Calculated properties

| compound | symmetry | case | functional | result |
|---|---|---|---|---|
| tetragonal Ca2CuAuO4 | No. 123 | - | MACE-MPA-0 (machine-learned potential) | lowest zone-center optical phonon frequency (negative if imaginary) -29.95 cm-1 |
| orthorhombic AuCuAl | No. 40 | - | EAM (force field) | lowest zone-center optical phonon frequency (negative if imaginary) 67.30 cm-1 |
| orthorhombic CaIrAg | No. 74 | - | PET-OMAD-S (machine-learned potential) | lowest zone-center optical phonon frequency (negative if imaginary) 68.73 cm-1 |
| cubic Co5Al3 | No. 229 | - | EAM (force field) | lowest zone-center optical phonon frequency (negative if imaginary) 37.27 cm-1 |
| tetragonal Sc2CoIn | No. 123 | -1.5% equibiaxial strain in (100) | HSE06 | lowest zone-center optical phonon frequency (negative if imaginary) 126.5 cm-1 |
| monoclinic K2RbSc3Se6 | No. 8 | - | r²SCAN | lowest zone-center optical phonon frequency (negative if imaginary) 78.89 cm-1; mean clamped-ion dielectric constant 5.725; long-wavelength index of refraction (isotropic average) 2.393 |
| monoclinic InAl2NAs2 | No. 8 | 12 GPa | PBEsol | lowest zone-center optical phonon frequency (negative if imaginary) 43.72 cm-1 |
| 2H-NbS2 | No. 194 | +6.75% shear, axes [1-100] and [0001] | rVV10 | lowest zone-center optical phonon frequency (negative if imaginary) 21.34 cm-1 |